DFT results

When W on Hf's site next to Y on Hf's site in HfZrO4 (Pc) (polar orthorhombic phase, Hf and Zr in alternate (001) planes, charge -1, spin 1, about C1 symmetry, nucleus: Zr with 7 O at 2.05 to 2.24 Å, 3.43 Å from the atom with the most spin) is calculated with r2SCAN on HSE06 geometries, the site spin magnetisation (Voronoi-cell integration) is 0.008 electrons.